{"compound": "C26H18Se2", "space_group": "P-1", "method": "TASK", "remark": "doubtful", "hole mass (harmonic mean over directions) [m_e]": 4.397}
{"compound": "AlRu4Nb2Ti", "space_group": "R3m", "system": "R3m-ordered, unlike-pair fraction 25%", "method": "SevenNet-l3i5 (machine-learned potential)", "volume [Å³/atom]": 15}
{"compound": "Co4Ag", "space_group": "I4/m", "method": "PET-OMat-S (machine-learned potential)", "elastic constant C44 [GPa]": 94.88, "Poisson's ratio (Hill average)": 0.334, "longitudinal speed of sound in a polycrystal [km/s]": 5.067, "transverse speed of sound in a polycrystal [km/s]": 2.528, "elastic Debye temperature [K]": 366.2}
{"compound": "FeAcLiH6", "space_group": "P3m1", "system": "uniaxially strained by -1.5% along [0001]", "method": "HSE06", "calculated band gap [eV]": 2.8}
{"compound": "Ag2ZnSiS2Te2", "space_group": "Cm", "method": "PBEsol", "volume [Å³/atom]": 24}
{"compound": "Cu4PdSr", "space_group": "P-6m2", "system": "+1.5% equibiaxial strain in (0001)", "method": "r2SCAN", "strain normal to the (0001) plane [%]": -1.243}
{"compound": "C7H8N4Te", "space_group": "P2_1", "system": "-3% equibiaxial strain in (010), other strain components zero", "method": "rVV10", "remark": "doubtful: the cell isn't fully relaxed", "electron effective mass [m_e]": 3.82}
{"compound": "SnPtZn", "space_group": "F-43m", "method": "AM05", "density of states within about 0.2 eV of the Fermi level [states/eV per atom]": 0.382, "mean Fermi velocity [10⁵ m/s]": 10.83}
{"compound": "Fe2Ni", "space_group": "P-3m1", "method": "PBEsol+DMFT", "largest lasting moment of a d shell in the paramagnet [μB]": 2.283, "largest instantaneous moment of a d shell [μB]": 2.597}
{"compound": "ScBN2", "space_group": "C2/m", "system": "-1% uniaxial strain along [100]", "method": "PET-OMat-S (machine-learned potential)", "energy relative to the unstrained cell [meV/atom]": 0.982, "uniaxial stress, positive in tension [GPa]": -3.349}
{"compound": "HgCd2Te3", "space_group": "P3m1", "method": "HSE06", "calculated band gap [eV]": 0.5}
{"compound": "C10H34N4Rb2O22P4", "space_group": "P-1", "method": "r2SCAN+D3(BJ)", "calculated band gap [eV]": 4.7}
{"compound": "ScNa2AsSe2S2", "space_group": "P2/m", "method": "PBEsol", "formation energy [eV/atom]": -1.1}
{"compound": "Al2Co3Se6", "space_group": "R3", "system": "++− spin pattern", "method": "HSE06", "magnetic moment [μB/atom]": 0.3}
{"compound": "Co4Hf3Ge4", "space_group": "Immm", "method": "PET-OMat-S (machine-learned potential)", "bulk modulus [GPa]": 168}
{"compound": "Ba2AlO4", "space_group": "I4/mmm", "method": "LDA", "remark": "doubtful: it includes the strain energy of another functional's geometry", "formation energy [eV/atom]": -3.0}
{"compound": "ZnMn3La2Si4", "space_group": "P-4m2", "method": "PBEsol", "volume [Å³/atom]": 17}
{"compound": "TiZrSr2O6", "space_group": "P4/mmm", "system": "lattice fixed to that of Ca2ZrTiO6", "method": "TASK", "remark": "doubtful", "hole mass (harmonic mean over directions) [m_e]": 1.288}
{"compound": "GaFeTi", "space_group": "I4mm", "method": "PET-OMat-S (machine-learned potential)", "formation energy [eV/atom]": -0.3}
{"compound": "CrAgLiO4", "space_group": "I-4", "system": "uniaxially strained by +1.2% along [001]", "method": "HSE06", "calculated band gap [eV]": 3.2}
{"compound": "C3H9ClPb", "space_group": "P2_1/m", "method": "rVV10", "electron effective mass [m_e]": 0.70}
{"compound": "Sc6TeSe4", "space_group": "C2/m", "system": "lattice fixed to that of Sc6TeS4", "method": "r2SCAN", "density of states within about 0.4 eV of the Fermi level [states/eV per atom]": 0.558}
{"compound": "Zr2CoAs2", "space_group": "P63/mmc", "method": "v2-sregTM", "magnetic moment [μB/atom]": 0.1}
{"compound": "Rh", "space_group": "Fm-3m", "method": "OFR2", "density of states within about 0.2 eV of the Fermi level [states/eV per atom]": 1.291, "mean Fermi velocity [10⁵ m/s]": 6.181}